Computed values

Crystal & Symmetry & Case & Theory & Remark & Result \\
\hline
BaLaGaO4 & I4mm & -1.5% uniaxial strain along [001] & GGA-PBE & doubtful & distance from O to its farthest first-shell neighbor 2.421 Å \\
HInO2 & Pmn21 & - & GGA-PBEsol & - & distance from O to its farthest first-shell neighbor 1.404 Å \\
TiVO4 & Cmmm & +0.75% biaxial strain in the (100) plane & GGA-PBE & - & distance from O to its farthest first-shell neighbor 2.040 Å; perpendicular strain ε⊥ along the (100) normal -0.268 % \\
MgZnO2 & Cmmm, No. 65 & +0.8% biaxial strain in the (001) plane & GGA-PBE & - & distance from O to its farthest first-shell neighbor 2.036 Å; perpendicular strain ε⊥ along the (001) normal -0.718 % \\
MgZn3O4 & Amm2, No. 38 & - & r²SCAN & - & distance from O to its farthest first-shell neighbor 1.987 Å \\
HfNbTi2O8 & Pmmm, No. 47 & +1% biaxial strain in the (001) plane & r²SCAN & - & distance from O to its farthest first-shell neighbor 2.097 Å; perpendicular strain ε⊥ along the (001) normal -0.470 % \\
SnGeO4 & Cmmm, No. 65 & +1.5% biaxial strain in the (010) plane & GGA-PBE & - & distance from O to its farthest first-shell neighbor 2.103 Å; perpendicular strain ε⊥ along the (010) normal -0.337 % \\
lanarkite-type Pb2MoO5 & - & +2% uniaxial strain along [100] & GGA-PBEsol & - & distance from O to its farthest first-shell neighbor 2.303 Å; strain averaged over the two transverse directions -0.576 % \\
Hf3ZrO8 & Pmm2, No. 25 & - & GGA-PBE & - & distance from O to its farthest first-shell neighbor 2.077 Å \\
Pb3HfTi2O9 & Cmmm, No. 65 & - & r²SCAN & - & distance from O to its farthest first-shell neighbor 2.074 Å \\
diopside (CaMgSi2O6) & C2/c, No. 15 & +2% biaxial strain in the (001) plane & r²SCAN & - & distance from O to its farthest first-shell neighbor 1.686 Å; perpendicular strain ε⊥ along the (001) normal -0.748 % \\
Mg4ZrTiO8 & C2/m, No. 12 & +4.5% uniaxial strain along [001] & GGA-PBEsol & - & distance from O to its farthest first-shell neighbor 2.132 Å; strain averaged over the two transverse directions -1.304 % \\
ZnInAlO4 & Imma, No. 74 & -1.5% uniaxial strain along [010] & r²SCAN & - & distance from O to its farthest first-shell neighbor 2.162 Å; strain averaged over the two transverse directions 0.436 % \\